DFT results

formula, space group, system, theory, result
tetragonal Rb5NaSOTe, P4mm, -, PBEsol, lowest zone-centre optic mode frequency (negative when imaginary) 34.78 cm-1
Na2Ga2OSe3, C2, -, HISS, lowest zone-centre optic mode frequency (negative when imaginary) 65.90 cm-1
tetragonal BeMg3Se4, I-42m, -, r²SCAN, lowest zone-centre optic mode frequency (negative when imaginary) 91.30 cm-1; ⟨ε∞⟩ 4.587; directionally averaged long-wavelength refractive index 2.142; birefringence n∥ − n⊥ relative to the optic axis -0.005
monoclinic Y10PN, P2/m, (001) in-plane biaxial strain of +3%, r²SCAN, lowest zone-centre optic mode frequency (negative when imaginary) 33.96 cm-1